Simulation summary

When the protonolysis channel of the gas-phase MoBr₄ + HN(CH₃)₂ reaction leading to Mo(N(CH₃)₂)Br₃ + HBr is calculated with r²SCAN-D4//ωB97X-D3(BJ) (remark: the same calculation in ωB97M-V missed its lab check on activation energies; the saddle lies below the separated products), the activation enthalpy at 298 K (from separated reactants, triplet path) is 14.0 kJ/mol.
We ran r²SCAN+rVV10 on an m-HfO₂ (101) slab in vacuum (P21/c, 8 cation layers) (H₂O adsorbed on both faces, 3 per 41 Å² on each) (remark: not checked against measurements; rough) and found that its energy of a triplet state above the singlet is 5.1 eV.
We ran RPBE//rev-vdW-DF2 on the H-transfer step from adsorbed (CH₃)₃CNH₂ to the Pt(111) surface, (CH₃)₃CNH₂* → CH₃C(CH₂)(CH₃)NH₂* + H* and found that its activation barrier from the adsorbed reactant is 1.12 eV and its energy of the transition state relative to the gas-phase reactant is 0.71 eV.
When La-substituted Zn₀.₆₇Mg₀.₃₃O in the zinc blende structure, 8.33% of cation sites, charge-balanced by empty cation sites (4.17% of cation sites) (relaxed lattice parameters and positions (zero stress), one Zn₂₆Mg₁₆La₄O₄₈ SQS, no configurational averaging) is calculated with DFT (PBEsol) (remark: not checked against measurements), the lattice constant a is 4.613 Å.
When Ru replacing Si at the coincidence-lattice interface between Si-terminated CoSi₂(111) and β-Si₃N₄(0001) (solute at the most open of the Si sites, 0.49 nm² of interface per solute, matching 4:1 surface unit cells, rotated 0°, Si₃N₄ at -1.2% and -1.2% strain) is calculated with DFT (r2SCAN) (remark: not checked against measurements; an idealized interface, with no sites tried inside the Si3N4; depends on the coverage, as the cell is narrow), the segregation energy from a substitutional site in bulk CoSi2 (negative if bound) is -0.44 eV.
We ran ωB97M-V//r²SCAN+rVV10 on XeF₂ on fluorinated TiO₂(101) (anatase) carrying 5.2 terminal F and 5.2 bridging F per square nanometre (molecularly adsorbed at 0.86 per nm²) (remark: not checked against measurements) and found that its adsorption energy (negative if bound) is -0.36 eV.
We ran HSE06 on r²SCAN geometries on a Zn atom (bonded to 5 O at 1.88 to 2.50 Å) in amorphous multicomponent oxide with In, Ga and Zn cations in a mole ratio of 2:3:1 (quenched, defect-free, sample ID 4) (remark: such values missed their lab check; a learned potential made the glass) and found that its quadrupole coupling C_Q of ⁶⁷Zn is -24.2 MHz.
We ran hybrid DFT (HSE06) on a Si dangling bond (backed by two Si and one Ge, a model of the Pb1 centre) with added O near the interface of SiO₂ layer on Si₀.₇₅Ge₀.₂₅(001) strained to match silicon in-plane (within Si₀.₇₅Ge₀.₂₅, 1.0 Å from interface no. 1) (remark: one site in one model; shallow levels aren't counted; a lower structure may be missing; the passivant also bonds to other atoms; its rebonding leaves an atom further out short of a bond; its depth differs with its charge) and found that its stable charge with the Fermi level at the VBM of Si0.75Ge0.25 is 0.00 e and its stable charge with the Fermi level at the CBM of Si0.75Ge0.25 is -1 e.
When polar orthorhombic (Pca21) Hf0.5Zr0.5O2 with Zn on 3.12% of the cation sites and compensating vacancies on 1.56% of the O sites ((001) film at -2% biaxial strain, one quasi-random Zr16Hf15ZnO63 cell, lowest unconstrained path found for polarization reversal in 32 formula units) is calculated with r²SCAN+rVV10, the volume per cation site (at the transition state) is 32.65 Å³ and the calculated band gap (at the transition state) is 4.09 eV.
When an O atom (neighbours Zn at 2.17 Å (which has 5 O), In at 2.27 Å (5 O), In at 2.28 Å (5 O), In at 2.30 Å (5 O), In at 2.31 Å (6 O); 2.33 Å from the defect) at an O vacancy (charge 0; the missing O was bonded to 3 In; nearest metals In at 1.7 Å, In at 2.3 Å, In at 2.5 Å, In at 3.0 Å and In at 3.2 Å) in amorphous In-Zn oxide (In:Zn = 2:1) (1 eV broadening, energy scale calibrated to ZnO's measured peak) is calculated with r²SCAN with a full core hole (remark: not checked against measurements; a learned potential made the glass; the structure isn't a minimum in HSE06), the peak cross-section of the O K-edge absorption (1st of 2 peaks) is 0.94 Mb and the peak cross-section of the O K-edge absorption (2nd of 2 peaks) is 0.45 Mb.
We ran HSE06-D3(BJ)//r²SCAN+rVV10 on the reaction O-Fe(C5H5)* + HCOOH → O-Fe(O2CH)* + CpH (co-reactant's ligand exchange; following O-H* + FeCp2 → O-Fe(C5H5)* + CpH; the grafted Fe is bonded to one O and one OH of the surface) on low-cristobalite SiO₂(101) with 4.9 single silanol groups per square nanometre (in-plane supercell area 1.63 nm²) (remark: not checked against measurements) and found that its adsorption energy before reaction (negative if bound) is -0.86 eV, its reaction energy (from the separated reactants to the separated products) is -0.32 eV, its reaction energy (from the separated reactants to the adsorbed products, before desorption) is -0.75 eV and its desorption energy of the gaseous product is 0.43 eV.
When the reaction Al(dmap)Cl* → AlCl* + dmap* on Al-terminated Ni2Al3(10-11) (dmap: 1-dimethylamino-2-propoxide) is calculated with rev-vdW-DF2 (remark: this method missed its lab check; DFT didn't follow the whole path), the activation barrier from the adsorbed reactant is 1.23 eV.
We ran HSE06 ΔSCF on r²SCAN geometries on an O atom (of a hydroxyl; neighbours Zn at 1.97 Å (which has 4 O), In at 2.14 Å (6 O); H at 1.004 Å; 1.0 Å from the defect) at interstitial H (charge -1; as a hydroxyl; nearest metals Zn at 2.3 Å, In at 2.5 Å, Zn at 2.6 Å, In at 2.8 Å and In at 2.8 Å) in amorphous multicomponent oxide with In, Ga and Zn cations in a mole ratio of 2:1:3 (remark: a learned potential made the glass; it may ionize in a larger cell; metals trap two of the electrons, and in HSE06 such forms are almost never as stable as charge +1; without the cell's charged background, about 0.2 eV higher per unit of positive charge) and found that its core-level O 1s binding-energy shift (relative to its element's mean in the defect-free film) is 0.58 eV.
We ran hybrid DFT (HSE06) on Au_Ga in InGaZnO₄ [P2/m] (Ga and Zn ordered in rows, charge -1, spin 1/2, about Cs symmetry, nucleus: Zn with 5 O at 1.99 to 2.12 Å, 3.13 Å from the atom with the most spin, mean of 2 alike) (remark: the isotropic part lacks core polarization) and found that its principal ⁶⁷Zn hyperfine value (smallest in size) is -3.97 MHz, its principal ⁶⁷Zn hyperfine value (middle in size) is -4.15 MHz and its principal ⁶⁷Zn hyperfine value (largest in size) is -4.20 MHz.
When Be on Si's site next to Ge on Si's site in 4H-SiC [P63mc] (4H polytype, charge -2, on the Si site with 4 C at 1.89 to 1.90 Å, atom: Be with 4 C at 1.87 to 1.92 Å, part of the defect) is calculated with DFT (r2SCAN), the Bader charge of Be (ground state) is 1.65 e.
When Si substituting for one Ni atom in the outermost layer of the ferromagnetic Ni(100) surface is calculated with r²SCAN+rVV10 on rescaled rev-vdW-DF2 geometries (remark: the same calculation in rev-vdW-DF2 missed its lab check on pure metals), the substitution energy (Si taken from solid Si, Ni returned to ferromagnetic solid Ni) is -1.81 eV and the segregation energy (from the like site 5.2 Å deep, negative if this site is favored) is -0.25 eV.
We ran DFT (r2SCAN) on an H atom (of a hydroxyl; nearest O at 0.994 and 1.62 Å; its O has Ga at 1.87 Å (which has 5 O), Ga at 1.94 Å (5 O)) at interstitial H (charge +1; as a hydroxyl; nearest metals Ga at 2.4 Å, Ga at 2.4 Å, Ga at 2.6 Å, Zn at 2.7 Å and Zn at 3.1 Å) in amorphous Ga-Zn oxide (Ga:Zn = 5:1) (remark: such values missed their lab check, which had only other elements; a learned potential made the glass) and found that its quadrupole coupling C_Q of ²H is 0.200 MHz and its field-gradient asymmetry η is 0.16.
When La on Hf's site next to Ti on Hf's site in HfSiO4 [I41/amd] (in its lowest form at each charge) is calculated with hybrid DFT (HSE06) (remark: the supercell may bias an open shell's anisotropy; not checked against measurements), the slope of the formation energy with tensile biaxial strain in the (001) plane (charge +1, Fermi level at the valence band top) is -150 meV/%, the slope of the formation energy with tensile strain under uniaxial stress along [100] (charge +1, Fermi level at the valence band top, minimum over orientations) is -78 meV/% and the slope of the formation energy with tensile strain under uniaxial stress along [100] (charge +1, Fermi level at the valence band top, maximum over orientations) is -65 meV/%.
We ran DFT (r2SCAN) on a Zn atom (bonded to 4 O; 3.97 Å from the defect) at interstitial H (charge -1; as H on metal; nearest metals Zn at 1.7 Å, Zn at 1.7 Å, Zn at 1.9 Å, Zn at 3.1 Å and Zn at 3.2 Å) in amorphous In-Zn mixed oxide with a molar In-to-Zn ratio of 1:5 (remark: such values missed their lab check; a learned potential made the glass; usually not the lowest form at this charge) and found that its quadrupole coupling C_Q of ⁶⁷Zn is 20.6 MHz and its field-gradient asymmetry η is 0.52.
When K_Zr in ZrN [Fm3̄m] (chemical potentials bounded by the elemental phases or spontaneous vacancy formation, competing compounds not considered) is calculated with optB86b-vdW on r²SCAN geometries (remark: not checked against measurements), the solution energy (Zr-rich, K from bulk K) is 4.03 eV and the solution energy (N-rich, K from bulk K) is 1.21 eV.
When an O atom (bonded to 2 Ga and 1 Zn; 4.00 Å from the defect) at interstitial H (charge +1; as a hydroxyl; nearest metals Ga at 2.4 Å, Zn at 2.7 Å, Ga at 2.8 Å, Zn at 2.8 Å and Ga at 3.4 Å) in amorphous Ga-Zn oxide (Ga:Zn = 1:1) is calculated with LAK on r²SCAN geometries (remark: such values missed their lab check; a learned potential made the glass), the quadrupole coupling C_Q of ¹⁷O is 5.17 MHz.
When Bi at the Mo Σ3 (111) symmetric tilt GB with [11̄0] tilt axis (bcc) (replacing Mo at the most compressed boundary site, coverage of one solute atom per 0.69 nm²) is calculated with DFT (r2SCAN) (remark: this method missed its lab check), the segregation energy from a substitutional site in bulk Mo (negative if bound) is -0.53 eV.
We ran HISS on C on O's site next to a vacancy of O in alpha-Al2O3 [R-3c] (net spin 0 μB at charge +2 and 1 μB at charge +1, in a metastable form at charge +1) (remark: it has rearranged away from the named sites; a lower electronic state was found; such values missed their lab check) and found that its emission width at 0 K (hole capture at charge +1) is 0.68 eV.
When the reaction Co(tmeda)Cl* → Co(tmeda)* + Cl* on Co/Si-terminated CoSi2(110) (tmeda: tetramethylethylenediamine) is calculated with optB88-vdW//rev-vdW-DF2 (remark: the same calculation in rev-vdW-DF2 missed its lab check; only an estimate, as no saddle converged), the activation barrier from the adsorbed reactant is 0.16 eV.